Calculated properties

AsS2 [C2/m] | HSE12s | theoretical band gap: 1.42 eV
CsLuCdTe3 [Cmcm] | MACE-MPA-0 (machine-learned potential) | energy of formation: -1.08 eV per atom
CdHfO3 [R3], R3 order with 88% unlike pairs | MACE-MPA-0 (machine-learned potential) | energy relative to the R-3 order: 27.00 meV/atom
NpRh2Ge2 [I4/mmm] | LDA | net moment: 0.80 μB per atom
Ga4BPAs4 [Imm2] | PET-MAD-S 1.6 (machine-learned potential) | volume: 20.2 Å³ per atom
WTiIr2O8 [Cmm2], +1% biaxial strain in the (100) plane | r2SCAN | mean in-plane stress, positive in tension: 5.364 GPa
Y6ScInN8 [C2/m], (001) in-plane biaxial strain of +1% | PBEsol | volume: 13.9 Å³ per atom
Pb3Sn2Se5 [I4/mmm] | HSE06 (remark: doubtful: the gap is so narrow that the bands may be crossed or inverted) | theoretical band gap: 0.14 eV